r2SCAN run on missing nitrogen atom with 2 added hydrogen atoms near the interface of Si3N4 with the polar faces of Al0.25Ga0.75N, 1.4 Å into the Al0.25Ga0.75N from interface 1, the metal face, (0001), of Al0.25Ga0.75N against Si3N4 (remark: one site in one model; a metastable level in HSE06; its depth differs with its charge; the same calculation in HSE06 missed its lab check) finished: thermodynamic charge transition level ε(0/-1) referenced to the Al0.25Ga0.75N valence band maximum = 2.75 eV
TASK run on V_Ga near the interface of SiO2 on the polar faces of Al0.25Ga0.75N, 0.8 Å into the Al0.25Ga0.75N from interface 1, the metal face, (0001), of Al0.25Ga0.75N against SiO2, at a site bonded to 3 N + 1 O (remark: one site in one model; includes a wider rearrangement of the stack; not converged with the cell's size; the same calculation in HSE06 missed its lab check) finished: thermodynamic charge transition level ε(-2/-3) referenced to the Al0.25Ga0.75N valence band maximum = 2.20 eV